trigonal molybdenum hemicarbide (Mo2C) (P-31m), isolated Ir solute atom | r2SCAN meta-GGA | dilute heat of solution of Ir 1.03 eV | ΔH_sol(Ir) at saturation 1.68 eV | Ir impurity relaxation volume Ω_rel -0.5 Å^3
ε-Ag3Sn (Pmmn), dilute Ir solute | r2SCAN meta-GGA | dilute heat of solution of Ir 0.44 eV | ΔH_sol(Ir) at saturation 1.34 eV | Ir impurity relaxation volume Ω_rel -4.4 Å^3 | solute–vacancy binding energy of iridium 0.24 eV
hexagonal Zr-Co-Ga compound Zr2Co3Ga (P63/mmc), isolated Ir solute atom | r2SCAN meta-GGA | dilute heat of solution of Ir -1.28 eV | ΔH_sol(Ir) at saturation 0.18 eV | Ir impurity relaxation volume Ω_rel 4.7 Å^3